DFT results

PBEsol run on Bi4Pt3La3 [I-43d], -1% (001) biaxial strain finished: density of states within about 0.4 eV of the Fermi level = 0.778 states/eV per atom, energy relative to the unstrained cell = 1.781 meV/atom, mean in-plane stress, positive in tension = -1.123 GPa
SevenNet-l3i5 (machine-learned potential) run on InNi4Lu2Si3 [P-4m2] finished: energy of formation = -0.67 eV per atom
r2SCAN0 run on C22H12S2 [P1] finished: calculated band gap = 2.48 eV
WC run on B2 NiTi [Pm-3m], at 8 GPa finished: density of states within about 0.2 eV of the Fermi level = 1.307 states/eV per atom, mean Fermi velocity = 3.602 10⁵ m/s